DFT results

At the hybrid DFT (HSE06) level, an O vacancy with added F near the interface of amorphous Al2O3 on β-Ga2O3(-201) (1.4 Å into the amorphous Al2O3 from interface 1) (remark: one site in one model; not checked against measurements) shows a binding energy (positive if bound) relative to interstitial F 5.2 Å into the amorphous Al2O3 (Fermi level at the CBM of β-Ga2O3) of 3.01 eV.